Relaxed structures from a DFT study of an extra Cl atom in amorphous Ru72B28

They can include metastable forms, forms that only their symmetry keeps from distorting, and reference structures, such as a clean host or a free molecule. Many lattices were held, and may come from another functional. Learned potentials proposed many of the starting structures, and made any amorphous part.

A cell of the glass after its guest was taken out (30 B and 78 Ru atoms), relaxed in r2SCAN:
108
Lattice="10.8599 0.0124 0.0647 0.0137 10.7329 0.0556 0.0645 0.054 10.8724" pbc="T T T"
B 3.452 0.644 0.138
Ru 2.906 6.648 0.116
Ru 10.752 10.281 0.238
B 1.915 10.413 0.255
Ru 6.514 2.717 0.403
Ru 4.939 4.957 0.438
Ru 10.35 2.507 0.569
Ru 0.297 7.757 0.679
Ru 3.717 2.629 0.788
B 1.525 3.187 0.785
Ru 0.318 4.952 0.968
Ru 8.512 4.304 1.069
Ru 6.924 6.554 1.276
B 8.421 2.176 1.581
B 3.503 8.095 1.684
Ru 5.731 8.884 1.687
B 3.23 5.15 1.809
Ru 9.029 8.971 1.831
Ru 1.511 1.345 1.945
B 6.413 4.493 1.855
Ru 6.924 0.543 2.009
Ru 4.133 0.304 2.209
Ru 1.936 9.375 2.203
Ru 9.714 0.667 2.344
B 5.372 2.033 2.341
Ru 9.379 6.415 2.476
Ru 1.853 6.682 2.536
Ru 4.599 6.643 2.678
Ru 1.929 3.877 2.834
B 0.145 8.246 2.772
Ru 4.589 3.91 3.027
B 7.532 5.373 2.99
Ru 9.982 3.416 3.142
B 0.254 5.288 3.128
B 3.222 2.104 3.175
B 3.933 8.854 3.281
Ru 7.185 3.093 3.436
B 0.293 1.461 3.724
Ru 7.125 7.532 3.724
B 9.206 8.082 3.963
B 7.061 1.025 4.051
Ru 5.725 9.922 4.099
Ru 8.299 9.984 4.137
Ru 2.293 0.339 4.269
Ru 10.884 9.787 4.29
Ru 4.987 1.666 4.622
Ru 5.949 5.35 4.621
Ru 10.878 7.014 4.613
Ru 2.325 8.309 4.648
Ru 3.198 5.53 4.748
Ru 8.623 5.238 4.817
Ru 9.209 1.545 4.924
Ru 0.63 4.454 5.087
Ru 4.828 7.691 5.056
Ru 2.692 2.905 5.168
B 6.199 3.269 5.387
B 7.992 3.221 5.457
B 1.671 6.53 5.851
Ru 0.577 1.537 6.011
Ru 7.076 0.676 6.085
Ru 8.712 7.372 6.224
Ru 4.181 10.103 6.167
B 2.853 0.979 6.304
Ru 6.764 8.923 6.324
B 10.277 5.746 6.367
B 4.609 5.968 6.434
Ru 1.498 9.83 6.484
Ru 4.627 3.841 6.629
Ru 9.617 9.792 6.595
B 0.992 3.367 6.848
Ru 9.531 3.693 6.804
Ru 6.804 5.685 7.032
Ru 3.161 7.78 7.142
B 5.454 7.389 7.228
Ru 0.261 7.49 7.241
Ru 2.117 5.157 7.422
Ru 7.002 3.076 7.462
Ru 9.082 1.335 7.655
Ru 5.208 1.142 7.843
Ru 2.732 2.485 7.843
Ru 9.239 5.81 8.248
Ru 0.271 0.068 8.435
Ru 5.155 9.242 8.391
Ru 7.515 10.204 8.534
Ru 2.936 10.615 8.48
Ru 4.473 5.759 8.647
Ru 7.464 7.622 8.607
Ru 0.357 3.551 8.825
B 2.499 6.695 8.853
B 6.944 1.688 9.166
Ru 9.702 8.846 9.166
Ru 5.013 3.348 9.26
B 3.616 8.003 9.28
Ru 8.671 3.276 9.383
Ru 1.474 8.653 9.402
B 3.885 1.594 9.546
Ru 0.635 6.107 9.525
B 10.258 1.611 9.595
Ru 7.006 5.24 9.7
Ru 2.544 4.281 9.983
Ru 1.711 1.631 10.091
B 9.833 4.815 10.21
Ru 5.75 0.291 10.427
Ru 5.521 7.441 10.35
Ru 8.414 0.847 10.59
Ru 9.079 6.833 10.686
Ru 7.564 9.019 10.75
Ru 3.72 9.368 10.884

A cell of the glass with one added Cl atom (30 B, 1 Cl and 78 Ru atoms), relaxed in r2SCAN:
109
Lattice="11.254 -0.0861 0.1112 -0.0839 10.5414 -0.0226 0.1088 -0.0216 10.7288" pbc="T T T"
Ru 2.829 3.234 0.037
Ru 10.778 6.652 0.181
B 5.681 7.274 0.197
Ru 4.7 1.266 0.344
Ru 3.664 5.948 0.255
Ru 6.003 9.453 0.392
Ru 7.344 3.651 0.513
B 10.534 2.125 0.89
B 2.513 7.579 0.942
Ru 2.143 0.801 1.003
B 8.776 2.258 1.115
B 8.367 5.597 1.082
Ru 0.855 8.941 1.154
B 7.834 10.089 1.518
Ru 1.383 5.645 1.72
Ru 4.956 3.6 1.773
Ru 6.289 5.946 1.77
Ru 4.457 7.907 1.834
Ru 9.438 8.564 1.831
Ru 0.872 3.004 1.973
B 2.889 4.126 2.032
Ru 10.082 4.698 1.961
Ru 7.076 1.412 2.128
Ru 10.995 0.337 2.314
B 10.716 6.877 2.284
Ru 4.086 10.309 2.389
B 5.049 1.633 2.622
Ru 6.96 8.463 2.716
Ru 9.638 2.305 3.05
Ru 7.43 3.941 3.062
Ru 3.884 5.787 3.061
Ru 8.526 6.37 3.147
Ru 2.139 7.777 3.135
Ru 3.049 2.128 3.172
Ru 1.759 10.337 3.29
Ru 8.72 10.421 3.59
B 5.597 4.743 3.709
Ru 11.086 8.64 3.786
B 11.211 3.712 3.909
Ru -0.007 6.084 3.973
Ru 2.002 4.341 4.133
Ru 6.104 0.104 4.218
Ru 4.233 8.381 4.333
Ru 0.645 1.815 4.412
Ru 5.269 2.771 4.46
Ru 6.271 6.636 4.514
Ru 9.341 4.354 4.68
Ru 7.768 2.038 4.781
B 6.701 8.795 4.822
Ru 3.73 0.37 5.042
Ru 8.772 8.121 4.976
B 9.685 1.356 5.254
B 8.135 6.123 5.445
Ru 2.189 6.605 5.439
Ru 1.807 9.08 5.464
Ru 4.355 5.074 5.564
Ru 10.607 10.114 5.784
Ru 3.03 2.76 5.893
Ru 7.035 4.303 6.013
B 4.481 7.183 6.069
Ru 7.847 10.314 6.077
Ru 0.276 3.924 6.168
Ru 10.981 7.487 6.278
B 10.992 1.678 6.448
B 2.336 4.752 6.513
Ru 5.845 1.314 6.589
B 5.153 3.353 6.618
Ru 5.43 9.118 6.595
Ru 1.73 0.723 6.689
Ru 9.156 2.757 6.94
B 8.422 7.387 6.939
Ru 9.507 5.396 7.065
B 9.343 8.96 7.073
Ru 6.366 6.684 7.191
B 3.866 0.752 7.326
B 1.598 7.731 7.346
Ru 3.386 6.521 7.726
Ru 3.1 9.252 7.89
B 7.333 0.741 8.024
B 7.606 4.866 8.001
Ru 0.693 5.856 8.024
Ru 0.483 9.462 8.051
Ru 9.442 0.371 8.252
Ru 0.222 2.129 8.347
Ru 2.122 3.656 8.275
B 10.579 4.011 8.446
Ru 7.449 8.881 8.37
Ru 4.452 2.564 8.523
Ru 7.02 2.944 8.492
B 7.946 6.631 8.655
Ru 9.865 7.544 8.664
Ru 5.384 -0.011 8.854
Cl 4.321 4.854 9.023
Ru 5.092 7.987 9.029
Ru 2.491 1.016 9.126
Ru 1.833 7.732 9.649
Ru 9.066 5.058 9.742
Ru 6.4 5.553 9.652
Ru 9.432 2.455 9.843
B 1.662 5.718 10.132
B 11.091 8.647 10.155
Ru 7.375 1.067 10.263
B 5.786 2.884 10.304
Ru 0.312 4.121 10.296
Ru 11.18 0.29 10.373
Ru 8.859 9.613 10.389
B 1.101 2.156 10.524
Ru 3.488 9.428 10.685
Ru 7.93 7.364 10.775

A cell of the glass after its guest was taken out (30 B and 78 Ru atoms), relaxed in r2SCAN:
108
Lattice="11.254 -0.0861 0.1112 -0.0839 10.5414 -0.0226 0.1088 -0.0216 10.7288" pbc="T T T"
Ru 3.761 5.955 0.151
Ru 10.659 6.655 0.196
B 5.635 7.255 0.205
Ru 7.018 3.384 0.289
Ru 4.966 1.496 0.364
Ru 6.001 9.466 0.408
B 10.511 2.149 0.912
B 2.539 7.583 0.943
Ru 2.179 0.843 0.984
B 8.216 5.361 1.087
Ru 0.829 8.889 1.146
B 8.751 2.531 1.223
B 7.9 10.028 1.478
Ru 1.377 5.723 1.675
Ru 6.244 6.009 1.834
Ru 4.863 3.774 1.874
Ru 10.093 4.697 1.94
Ru 4.413 7.938 1.853
Ru 9.401 8.508 1.877
Ru 7.146 1.314 2.024
Ru 0.886 3.005 1.959
B 2.824 4.185 2.1
Ru 11.04 0.333 2.284
B 10.723 6.857 2.301
Ru 4.188 10.404 2.334
B 5.154 1.765 2.592
Ru 7.52 3.901 2.825
Ru 6.918 8.505 2.759
Ru 9.675 2.281 3.085
Ru 8.502 6.366 3.135
Ru 3.074 2.125 3.192
Ru 2.129 7.759 3.169
Ru 1.814 10.287 3.237
Ru 3.874 5.842 3.261
Ru 8.754 10.417 3.589
B 5.749 4.781 3.756
Ru 11.098 8.641 3.796
B 11.251 3.668 3.927
Ru 0.017 6.077 3.975
Ru 6.106 0.171 4.223
Ru 2.001 4.326 4.173
Ru 4.245 8.375 4.347
Ru 0.688 1.753 4.403
Ru 5.31 2.841 4.447
Ru 6.29 6.684 4.541
Ru 9.359 4.345 4.636
Ru 7.756 2.068 4.748
B 6.689 8.851 4.865
Ru 3.684 0.337 5.01
Ru 8.746 8.127 4.986
B 9.677 1.306 5.255
B 8.203 6.119 5.413
Ru 2.315 6.589 5.528
Ru 1.807 9.065 5.5
Ru 4.48 5.098 5.711
Ru 10.629 10.094 5.817
Ru 3.153 2.737 5.908
Ru 7.093 4.354 5.971
Ru 0.247 3.881 6.142
Ru 7.847 10.353 6.079
B 4.369 7.261 6.223
Ru 10.977 7.471 6.274
B 11.002 1.658 6.447
B 2.353 4.69 6.447
Ru 5.795 1.334 6.58
Ru 5.385 9.155 6.614
Ru 1.726 0.711 6.72
B 5.256 3.394 6.71
Ru 9.121 2.715 6.887
B 8.395 7.346 6.941
Ru 9.523 5.347 7.044
B 9.331 8.927 7.083
Ru 6.277 6.667 7.209
B 3.871 0.656 7.306
B 1.668 7.643 7.379
Ru 0.705 5.816 7.93
B 7.33 0.757 7.957
B 7.561 4.913 7.969
Ru 3.46 6.302 7.979
Ru 3.083 9.179 7.993
Ru 0.491 9.363 8.056
Ru 9.493 0.347 8.265
Ru 0.218 2.187 8.348
Ru 2.211 3.695 8.277
Ru 7.004 2.967 8.437
Ru 7.456 8.868 8.371
B 10.514 4.025 8.511
Ru 4.495 2.699 8.572
B 7.874 6.624 8.659
Ru 9.836 7.449 8.666
Ru 5.287 0.034 8.879
Ru 2.569 1.063 9.112
Ru 5.089 7.958 9.061
Ru 6.126 5.425 9.573
Ru 8.886 4.978 9.735
B 2.161 5.347 9.695
Ru 1.781 7.55 9.732
Ru 9.441 2.429 9.907
Ru 7.415 0.962 10.097
B 11.096 8.643 10.135
Ru 0.376 4.206 10.237
Ru 11.219 0.295 10.37
B 5.05 3.733 10.383
Ru 8.913 9.521 10.374
B 1.09 2.185 10.503
Ru 2.953 3.322 10.748
Ru 3.479 9.465 10.665
Ru 7.87 7.256 10.756

A cell of the glass after its guest was taken out (30 B and 78 Ru atoms), relaxed in r2SCAN:
108
Lattice="11.254 -0.0861 0.1112 -0.0839 10.5414 -0.0226 0.1088 -0.0216 10.7288" pbc="T T T"
Ru 2.86 3.375 0.069
Ru 3.813 5.968 0.126
Ru 10.717 6.658 0.174
B 5.665 7.256 0.186
Ru 7.055 3.391 0.281
Ru 4.978 1.479 0.398
Ru 6.019 9.474 0.403
B 10.529 2.116 0.913
Ru 2.189 0.826 0.966
B 2.561 7.571 0.958
B 8.247 5.421 1.107
Ru 0.85 8.902 1.138
B 8.801 2.628 1.233
B 7.918 10.038 1.491
Ru 1.439 5.696 1.651
Ru 6.282 6.033 1.831
Ru 4.439 7.935 1.845
Ru 9.425 8.514 1.834
Ru 4.915 3.758 1.927
Ru 10.132 4.705 1.936
Ru 7.189 1.333 2.026
Ru 0.891 2.984 1.954
B 2.858 4.157 2.142
Ru 11.046 0.335 2.27
B 10.779 6.876 2.269
Ru 4.202 10.379 2.357
B 5.197 1.725 2.619
Ru 6.941 8.519 2.767
Ru 7.553 3.937 2.856
Ru 9.691 2.296 3.088
Ru 8.541 6.38 3.121
Ru 3.087 2.11 3.158
Ru 3.885 5.843 3.249
Ru 2.153 7.773 3.153
Ru 1.816 10.294 3.233
Ru 8.78 10.399 3.587
B 5.746 4.762 3.767
Ru 11.105 8.633 3.798
B 11.234 3.688 3.897
Ru 0.032 6.096 3.947
Ru 1.975 4.326 4.137
Ru 6.126 0.185 4.241
Ru 0.688 1.75 4.392
Ru 4.274 8.358 4.357
Ru 5.291 2.817 4.455
Ru 6.334 6.665 4.5
Ru 9.384 4.383 4.689
Ru 7.793 2.053 4.752
B 6.698 8.834 4.883
Ru 3.691 0.361 4.993
Ru 8.75 8.092 4.998
B 9.732 1.287 5.21
B 8.133 6.076 5.536
Ru 2.324 6.582 5.504
Ru 1.81 9.051 5.495
Ru 4.499 5.151 5.719
Ru 10.653 10.069 5.825
Ru 3.083 2.772 5.855
Ru 7.072 4.255 5.961
Ru 0.267 3.925 6.146
Ru 7.861 10.346 6.073
B 4.305 7.361 6.335
Ru 10.968 7.437 6.296
B 11.052 1.655 6.438
B 2.365 4.723 6.487
Ru 5.836 1.377 6.633
B 5.049 3.338 6.623
Ru 5.399 9.22 6.594
Ru 1.757 0.695 6.733
Ru 9.196 2.714 6.858
B 8.402 7.284 6.966
Ru 9.496 5.326 7.125
B 9.312 8.901 7.054
Ru 6.288 6.665 7.154
B 3.923 0.589 7.261
B 1.677 7.608 7.39
B 5.618 4.635 7.638
B 7.362 0.784 7.963
Ru 0.692 5.806 8.001
Ru 3.43 6.288 7.975
Ru 3.088 9.18 7.992
Ru 0.506 9.323 8.043
Ru 9.525 0.34 8.24
Ru 0.264 2.204 8.336
Ru 2.262 3.704 8.297
Ru 7.266 3.105 8.441
Ru 7.46 8.877 8.363
B 10.458 4.001 8.551
B 7.866 6.545 8.643
Ru 4.668 2.833 8.702
Ru 9.801 7.486 8.697
Ru 5.281 0.059 8.901
Ru 2.701 1.137 9.076
Ru 5.112 7.964 9.053
Ru 6.167 5.35 9.532
B 2.158 5.332 9.742
Ru 8.866 4.992 9.766
Ru 1.823 7.543 9.751
Ru 9.464 2.425 9.887
Ru 7.405 0.987 10.068
B 11.099 8.649 10.132
Ru 11.255 0.296 10.341
Ru 0.364 4.175 10.265
Ru 8.913 9.566 10.365
B 1.154 2.173 10.465
B 5.05 3.775 10.531
Ru 7.877 7.294 10.723
Ru 3.514 9.477 10.657

A cell of the glass after its guest was taken out (30 B and 78 Ru atoms), relaxed in r2SCAN:
108
Lattice="11.254 -0.0861 0.1112 -0.0839 10.5414 -0.0226 0.1088 -0.0216 10.7288" pbc="T T T"
B 5.74 7.232 0.055
Ru 7.869 7.312 0.092
Ru 6.991 3.347 0.218
Ru 10.709 6.718 0.217
Ru 6.021 9.402 0.241
Ru 2.907 3.494 0.274
Ru 4.887 1.329 0.438
Ru 2.128 0.876 0.89
B 2.576 7.697 0.91
B 8.074 5.198 1.057
B 10.441 2.345 1.166
Ru 0.818 9.032 1.153
B 7.891 10.091 1.349
B 8.679 2.608 1.425
Ru 1.637 5.74 1.352
Ru 6.096 5.857 1.648
Ru 4.478 7.826 1.746
Ru 9.445 8.649 1.76
Ru 10.079 4.761 1.9
Ru 7.074 1.293 2.046
Ru 0.904 3.135 2.133
Ru 4.99 3.529 2.055
Ru 10.969 0.509 2.193
B 2.873 4.162 2.332
B 10.728 6.784 2.306
Ru 4.066 10.211 2.412
B 5.124 1.498 2.747
Ru 8.398 6.558 2.713
Ru 6.864 8.664 2.679
Ru 7.625 3.972 2.87
Ru 3.049 2.015 3.063
Ru 2.215 7.799 3.074
Ru 1.655 10.31 3.237
Ru 9.722 2.532 3.336
Ru 3.885 5.755 3.293
Ru 8.781 10.429 3.512
Ru 11.098 8.433 3.691
B 5.682 4.616 3.832
Ru 0.502 5.919 3.799
B 0.088 3.789 4.025
Ru 6.003 0.097 4.294
Ru 6.375 6.599 4.291
Ru 4.323 8.285 4.327
Ru 0.705 1.75 4.519
Ru 2.287 3.978 4.5
Ru 5.135 2.688 4.592
Ru 9.485 4.96 4.611
Ru 7.642 1.962 4.727
Ru 3.543 0.388 4.949
Ru 8.773 8.001 4.869
B 6.673 8.708 4.874
B 9.717 1.157 5.111
Ru 2.399 6.535 5.399
Ru 1.742 8.976 5.45
B 8 6.189 5.593
Ru 7.095 4.252 5.732
Ru 10.572 9.895 5.668
Ru 4.517 5.069 5.828
Ru 7.826 10.232 6.005
Ru 0.316 4.555 6.169
Ru 10.996 7.074 6.253
B 10.915 1.327 6.53
Ru 9.482 2.862 6.458
B 4.286 7.326 6.452
Ru 3.412 2.593 6.604
B 2.513 4.679 6.609
Ru 5.361 9.175 6.558
Ru 1.652 0.634 6.735
Ru 5.891 1.311 6.68
B 5.398 3.305 6.761
B 8.403 7.444 6.94
B 3.912 0.459 7.136
Ru 6.366 6.705 7.063
B 9.395 8.972 7.149
Ru 9.125 5.342 7.241
B 1.503 7.528 7.341
B 5.872 4.684 7.625
B 7.393 0.712 7.95
Ru 3.108 6.361 7.946
Ru 2.995 9.161 7.923
Ru 0.371 9.253 7.93
Ru 9.525 0.495 8.088
Ru 0.26 2.301 8.265
Ru 7.551 3.079 8.273
B 10.264 3.867 8.444
Ru 0.368 5.837 8.421
Ru 7.406 8.937 8.376
Ru 2.264 3.834 8.508
B 7.838 6.639 8.651
Ru 9.715 7.534 8.753
Ru 5.245 0.007 8.879
Ru 4.902 2.969 8.889
Ru 5.04 7.945 8.937
Ru 2.85 1.22 8.963
Ru 6.379 5.354 9.493
Ru 1.74 7.647 9.786
Ru 9.111 5.001 9.909
B 1.982 5.475 9.886
Ru 7.366 0.983 10.041
Ru 9.5 2.362 10.026
B 11.071 8.736 10.127
Ru 11.337 0.348 10.203
B 1.404 2.227 10.228
Ru 8.991 9.664 10.282
Ru 0.345 4.036 10.415
Ru 3.981 6.075 10.574
Ru 3.547 9.526 10.639
B 5.021 4.181 10.731

A cell of the glass with one added Cl atom (30 B, 1 Cl and 78 Ru atoms), relaxed in r2SCAN:
109
Lattice="11.254 -0.0861 0.1112 -0.0839 10.5414 -0.0226 0.1088 -0.0216 10.7288" pbc="T T T"
Ru 2.861 3.507 0.095
Ru 7.091 3.259 0.249
Ru 5.028 1.543 0.291
B 5.605 7.377 0.312
Ru 6.068 9.472 0.299
Ru 7.906 7.356 0.44
Ru 2.153 0.852 0.906
B 10.582 2.162 0.867
B 2.609 7.737 1.011
B 7.86 5.24 1.058
B 8.872 2.67 1.171
Ru 0.866 8.931 1.155
Ru 1.432 5.913 1.28
B 7.943 10.059 1.433
Ru 9.918 4.642 1.671
Ru 4.941 3.921 1.782
Ru 9.528 8.72 1.819
Ru 7.235 1.332 1.9
Ru 0.86 3.183 1.973
Ru 4.462 8.052 1.977
B 2.784 4.273 2.13
B 10.813 6.929 2.14
Ru 4.362 -0.027 2.213
Ru 6.237 6.209 2.16
Ru 11.088 0.385 2.299
B 5.264 1.894 2.48
Ru 7.018 8.618 2.736
Ru 7.526 3.957 2.802
Ru 3.092 2.182 2.857
Ru 8.683 6.486 2.935
Ru 9.73 2.362 3.047
Ru 3.793 5.829 3.151
Ru 1.851 10.263 3.175
Ru 2.135 7.693 3.258
Ru 8.868 -0.042 3.624
Ru 0.143 5.891 3.663
B 5.767 4.899 3.807
Ru 11.085 8.597 3.774
B 0.018 3.708 3.918
Ru 6.191 0.331 4.082
Ru 5.227 2.841 4.341
Ru 2.139 4.118 4.266
Ru 0.781 1.738 4.401
Ru 7.771 2.174 4.73
Ru 9.331 4.362 4.681
Ru 6.101 6.977 4.695
Cl 3.741 8.696 4.739
Ru 3.72 0.567 4.775
B 6.688 9.028 4.838
B 9.786 6.374 4.963
Ru 8.655 8.21 4.953
B 9.772 1.365 5.103
B 8.037 6.15 5.139
Ru 4.261 5.173 5.52
Ru 1.587 8.962 5.568
Ru 6.901 4.475 5.684
Ru 1.676 6.333 5.655
Ru 10.562 10.088 5.806
Ru 7.882 -0.058 6.071
Ru 3.346 2.681 6.149
Ru 0.238 3.968 6.193
B 11.071 1.638 6.412
Ru 10.772 7.51 6.394
Ru 5.793 1.454 6.531
B 2.417 4.636 6.472
Ru 5.394 9.091 6.558
Ru 1.755 0.648 6.702
B 5.235 3.483 6.688
B 5.047 6.925 6.695
Ru 9.199 2.642 6.828
B 9.08 8.931 7.024
B 3.904 0.597 7.136
Ru 9.291 5.31 7.114
Ru 7.242 7.189 7.054
B 1.577 7.665 7.416
B 7.518 1.142 7.803
Ru 5.614 5.186 7.856
Ru 3.251 6.322 7.914
Ru 3.069 9.183 7.989
Ru 0.422 9.368 8.035
Ru 0.45 5.892 8.066
Ru 9.583 0.345 8.207
Ru 0.301 2.188 8.312
Ru 2.2 3.762 8.301
Ru 7.251 3.205 8.37
B 10.418 3.988 8.432
Ru 7.367 9.279 8.371
B 7.605 5.77 8.513
Ru 4.572 2.655 8.609
Ru 9.431 7.533 8.659
Ru 5.198 0.045 8.823
Ru 5.243 7.822 8.927
Ru 2.649 1.054 9.083
B 3.999 4.682 9.236
B 2.001 5.472 9.722
Ru 1.75 7.631 9.733
Ru 9.481 2.436 9.804
Ru 7.417 0.971 9.926
Ru 9.043 5.076 9.89
B 11.044 8.7 10.1
Ru 0.314 4.185 10.228
Ru 6.337 5.49 10.253
Ru 8.928 9.596 10.31
Ru 11.24 0.34 10.358
B 1.19 2.25 10.43
B 5.114 3.686 10.355
Ru 3.539 9.457 10.559
Ru 3.84 6.176 10.751
Ru 10.709 6.737 10.8

A cell of the glass after its guest was taken out (30 B and 78 Ru atoms), relaxed in r2SCAN:
108
Lattice="11.254 -0.0861 0.1112 -0.0839 10.5414 -0.0226 0.1088 -0.0216 10.7288" pbc="T T T"
Ru 2.856 3.52 0.095
Ru 3.73 6.183 0.069
Ru 5.041 1.52 0.318
Ru 7.1 3.247 0.273
B 5.589 7.349 0.301
Ru 6.039 9.439 0.275
Ru 7.882 7.34 0.434
Ru 2.189 0.863 0.931
B 10.598 2.163 0.874
B 2.596 7.741 0.986
B 7.872 5.241 1.056
B 8.881 2.65 1.192
Ru 0.868 8.924 1.161
Ru 1.382 5.91 1.272
B 7.922 10.082 1.372
Ru 9.95 4.656 1.674
Ru 4.911 3.898 1.82
Ru 9.507 8.728 1.833
Ru 7.216 1.336 1.98
Ru 0.886 3.166 1.986
Ru 4.436 8.044 2.023
B 2.798 4.285 2.136
B 10.827 6.953 2.145
Ru 6.22 6.199 2.151
Ru 4.276 10.469 2.249
Ru 11.117 0.374 2.322
B 5.227 1.872 2.518
Ru 6.989 8.641 2.697
Ru 7.533 3.964 2.798
Ru 8.673 6.492 2.914
Ru 3.091 2.131 2.97
Ru 9.738 2.348 3.061
Ru 3.784 5.866 3.227
Ru 1.892 10.247 3.22
Ru 2.183 7.711 3.27
Ru 8.863 -0.039 3.598
Ru 0.136 5.939 3.713
B 5.762 4.883 3.806
Ru 11.13 8.628 3.77
B 0.019 3.734 3.899
Ru 6.093 0.267 4.178
Ru 2.133 4.126 4.265
Ru 0.765 1.747 4.407
Ru 5.238 2.869 4.372
Ru 7.717 2.155 4.689
Ru 9.331 4.357 4.665
Ru 6.015 7.009 4.654
Ru 3.669 0.432 4.905
Ru 8.661 8.213 4.929
B 6.693 8.994 4.855
B 9.731 6.361 4.974
B 9.724 1.312 5.144
B 7.977 6.171 5.055
Ru 4.258 5.152 5.545
Ru 1.775 8.986 5.497
Ru 1.812 6.423 5.56
Ru 6.914 4.496 5.679
Ru 10.633 10.079 5.792
Ru 7.924 -0.052 6.067
Ru 3.337 2.663 6.141
Ru 0.232 3.973 6.183
Ru 10.823 7.486 6.329
B 11.046 1.646 6.421
Ru 5.302 9.175 6.445
B 2.384 4.649 6.46
Ru 5.823 1.459 6.559
B 4.972 7.016 6.634
Ru 1.725 0.643 6.726
B 5.239 3.479 6.7
Ru 9.173 2.656 6.818
Ru 7.196 7.215 7.005
B 9.126 8.929 6.997
B 3.918 0.572 7.14
Ru 9.303 5.327 7.09
B 1.596 7.656 7.356
B 7.545 1.125 7.836
Ru 5.617 5.211 7.821
Ru 3.256 6.333 7.901
Ru 0.474 5.896 8.046
Ru 3.075 9.17 7.97
Ru 0.444 9.319 8.02
Ru 9.617 0.343 8.208
Ru 0.287 2.216 8.31
Ru 2.212 3.765 8.292
Ru 7.244 3.204 8.396
B 10.401 4.003 8.432
Ru 7.361 9.296 8.352
B 7.605 5.823 8.495
Ru 4.562 2.661 8.621
Ru 9.422 7.515 8.602
Ru 5.198 0.043 8.841
Ru 5.255 7.84 8.899
Ru 2.642 1.05 9.078
B 4.045 4.698 9.252
B 2.014 5.471 9.718
Ru 1.757 7.622 9.729
Ru 9.484 2.424 9.829
Ru 9.029 5.069 9.877
Ru 7.429 0.947 9.964
B 11.073 8.714 10.085
Ru 0.324 4.191 10.217
Ru 6.32 5.455 10.226
Ru 8.955 9.556 10.285
Ru 11.269 0.346 10.359
B 1.2 2.254 10.439
B 5.112 3.658 10.39
Ru 3.53 9.479 10.572
Ru 10.68 6.759 10.781

A cell of the glass after its guest was taken out (30 B and 78 Ru atoms), relaxed in r2SCAN:
108
Lattice="11.254 -0.0861 0.1112 -0.0839 10.5414 -0.0226 0.1088 -0.0216 10.7288" pbc="T T T"
Ru 10.8 6.701 0.115
Ru 7.851 7.442 0.121
Ru 6.999 3.292 0.248
B 5.657 7.311 0.262
Ru 6.012 9.496 0.273
Ru 2.956 3.302 0.359
Ru 4.996 1.416 0.47
Ru 2.147 0.801 0.854
B 10.488 2.137 0.918
B 2.54 7.614 0.856
Ru 0.836 8.917 1.087
B 8.82 2.853 1.21
B 8.046 5.413 1.155
B 7.947 10.055 1.445
Ru 1.521 5.631 1.479
Ru 9.485 8.574 1.741
Ru 10.045 4.768 1.805
Ru 4.354 7.899 1.796
Ru 7.195 1.338 2.028
Ru 0.824 3.039 1.984
Ru 5.04 3.681 2.021
Ru 6.294 6.152 2.035
Ru 11.021 0.326 2.224
B 10.89 6.834 2.232
B 2.889 4.15 2.303
Ru 4.146 10.3 2.339
B 5.213 1.613 2.712
Ru 6.917 8.539 2.658
Ru 7.603 3.972 2.785
Ru 3.032 2.051 2.957
Ru 9.658 2.262 3.041
Ru 2.047 7.699 3.09
Ru 8.639 6.561 3.238
Ru 1.748 10.239 3.193
Ru 3.807 5.822 3.26
Ru 8.763 10.308 3.635
B 5.718 4.759 3.792
Ru 10.975 8.533 3.771
B 11.246 3.679 3.907
Ru 0.174 5.939 3.944
Ru 6.06 0.066 4.238
Ru 0.657 1.73 4.336
Ru 2.159 4.018 4.435
Ru 4.127 8.394 4.367
Ru 5.047 2.692 4.523
Ru 7.632 2.012 4.596
Ru 9.363 4.266 4.744
Ru 6.195 6.775 4.658
B 7.041 8.886 4.734
Ru 3.61 0.467 4.91
B 9.66 1.297 5.136
B 9.685 6.328 5.142
B 7.99 5.89 5.38
Ru 2.297 6.529 5.434
Ru 1.708 9.001 5.407
Ru 6.875 4.175 5.637
Ru 4.327 4.986 5.645
Ru 10.563 10.046 5.759
Ru 8.419 7.908 5.933
Ru 0.153 3.946 6.133
Ru 7.951 -0.033 6.183
B 4.596 7.191 6.268
Ru 11.022 7.404 6.305
B 11.005 1.643 6.394
Ru 5.562 9.142 6.516
Ru 1.661 0.699 6.612
Ru 5.869 1.542 6.647
Ru 3.401 2.659 6.572
B 2.275 4.642 6.608
Ru 9.144 2.664 6.801
B 3.987 0.572 7.117
B 5.403 3.824 7.207
Ru 9.177 5.34 7.189
B 1.639 7.657 7.319
B 9.541 9.062 7.346
Ru 6.138 6.02 7.396
B 7.644 1.332 7.837
Ru 3.134 9.2 7.758
Ru 3.377 6.34 7.856
Ru 0.678 5.797 7.995
Ru 0.489 9.402 7.99
Ru 9.627 0.451 8.218
Ru 0.341 2.267 8.292
Ru 7.298 3.431 8.412
Ru 7.448 8.705 8.379
B 10.401 3.98 8.456
Ru 2.461 3.942 8.669
B 4.8 4.857 8.732
B 7.865 6.495 8.68
Ru 9.803 7.454 8.699
Ru 5.246 10.471 8.765
Ru 2.718 1.135 8.902
Ru 4.747 2.679 8.887
Ru 5.094 7.929 8.99
Ru 1.844 7.756 9.592
Ru 7.351 1.03 9.894
Ru 9.481 2.445 9.868
B 1.722 5.673 9.946
Ru 9.042 5.045 9.97
Ru 6.397 5.532 9.99
B 11.096 8.704 10.069
Ru 11.255 0.344 10.314
B 1.31 2.197 10.271
Ru 0.355 4.103 10.274
Ru 8.879 9.665 10.274
B 4.975 4.018 10.488
Ru 3.561 9.577 10.508
Ru 3.771 5.979 10.583
